Formula & Symmetry & System & Functional & Specific surface energy [J/m²] \\
\hline
Co1 Cu4(100) slab & C2/m & 11.0 Å film & GGA-PBEsol & 2.05 \\
α-SnS & Pnma & (010) surface, 8.1 Å film & PET-OMAD-S (machine-learned potential) & 0.40 \\
InGaPSb & R3m & (11-20) surface, 8.6 Å film & GGA-PBE & 0.23 \\
δ′-niobium nitride(10$\bar{1}$0) slab & - & 10.2 Å film & CHGNet 0.3.0 (machine-learned potential) & 0.75 \\